With PBE, we obtain for NbW₆ [Fmmm] a longest distance from W to its first shell of neighbours of 3.248 Å.

With PBE, we obtain for TaW₃Si₈ [C2/m] (+3% [100] uniaxial strain) a longest distance from W to its first shell of neighbours of 2.737 Å and a mean transverse strain of -0.511 %.

Calculations on WMo4 [Fmmm] (+1% biaxial strain in the (001) plane) with PBE yield a longest distance from W to its first shell of neighbours of 2.772 Å and a strain normal to the (001) plane of -0.867 %.

Calculations on WMo3S8 [Cm] (-1% uniaxial strain along [010]) with PBE+D3(BJ) yield a longest distance from W to its first shell of neighbours of 2.403 Å and a mean transverse strain of 0.214 %.

With PBE+D3(BJ), we obtain for WTe₂ [Pmn2₁] a longest distance from W to its first shell of neighbours of 2.837 Å.

Calculations on monoclinic WP₂ (-1.2% [001] uniaxial strain) with r2SCAN yield a longest distance from W to its first shell of neighbours of 3.203 Å and a mean transverse strain of 0.394 %.

With rev-vdW-DF2, we obtain for WO2F2 [Pmc21] (+1% biaxial strain in the (100) plane) (remark: doubtful) a longest distance from W to its first shell of neighbours of 2.157 Å.

Calculations on VWN₂ [Pmm2] (pressure: 2.5 GPa) with PBEsol yield a longest distance from W to its first shell of neighbours of 2.137 Å and a change in volume of -0.654 %.

With PBEsol, we obtain for WMoSi₄ [P2] (ε_biax = +1% in the (100) plane) a longest distance from W to its first shell of neighbours of 2.667 Å and a strain normal to the (100) plane of -0.484 %.

With r2SCAN, we obtain for WTi₃Si₄ [Pmm2] (pressure: 4 GPa) a longest distance from W to its first shell of neighbours of 2.964 Å and a change in volume of -2.455 %.

Calculations on WMoN₂ [Pmm2] (-3.6% [001] uniaxial strain) with PBEsol yield a longest distance from W to its first shell of neighbours of 2.179 Å and a mean transverse strain of 0.908 %.

Calculations on Ti₂WSi₂Ge₄ [C2] (+2.4% [010] uniaxial strain) with r2SCAN yield a longest distance from W to its first shell of neighbours of 2.879 Å and a mean transverse strain of -0.357 %.